Mg6Pt (Cmcm), (110) surface | DFT (r2SCAN) | WF: 3.62 eV
Ti3MoC3 (Cmcm), (100) face | DFT (r2SCAN) | specific surface energy: 2.11 J/m²
BaPd2Zn3 (Cmcm) | r2SCAN+rVV10 | theoretical density: 7.72 g/cm^3 | energy relative to competing phases: 2 meV atom⁻¹ | E_coh per atom: 3.21 eV per atom | density of states at the Fermi energy: 0.49 per eV per atom
Hf3N2 (Immm) | DFT (r2SCAN) | rigidity modulus: 114 GPa | elastic modulus: 290 GPa